Calculated properties

Compound	Case	Functional	Remark	Isotropic HFCC for ¹³C [MHz]	Dipolar ¹³C hyperfine coupling constant T (A∥ = a_iso + 2T) [MHz]	net unpaired spin inside the atomic Voronoi polyhedron [electrons]	s-orbital spin population in the atom's PAW sphere [electrons]	Local p-channel spin population (PAW-sphere projection) [electrons]
4H-SiC	O_i-O_i pair, 4H polytype, charge +1, spin 1/2, about Cs symmetry, nucleus: C with 4 Si at 1.87 to 1.90 Å, 2.93 Å from the atom with the most spin, mean of 2 alike	HSE06	this charge is never the stable one	13.4	2.66	0.022	0.002	0.013